First-principles data

Task: estimate the rev-vdW-DF2 result for the band of the C-C stretch of CH bonded to two C and Hf (the lower in wavenumber of 2 such; one mode per cell) at the reacting site before the step O-Hf(C5H5)(OH)2* + H2O → O-Hf(OH)3* + CpH (earlier: HfCp(NMe2)3 binds at O-H and loses NMe2 as HNMe2, then H2O replaces the grafted group's NMe2 with OH, releasing HNMe2 (twice)) on hydroxylated (101) face of α-cristobalite SiO2 with 4.9 OH nm⁻² present as single silanols (slab model with a cell area of 1.6 nm²) (remark: not checked against measurements).
Answer: per-cell infrared absorption intensity for light polarized normal to the surface 0.3 km/mol

Task: estimate the PBEsol result for the band of the Si-H stretch of SiH bonded to three Si (one mode per cell) beside the reacting site before the step SnH4(g) → SnH3* + H* (at two bonded surface atoms (bare Si and bare Si)) on otherwise hydrogen-covered silicon (110) face (slab model with a cell area of 1.3 nm²) (remark: not checked against measurements).
Answer: per-cell infrared absorption intensity for light polarized normal to the surface 7.9 km/mol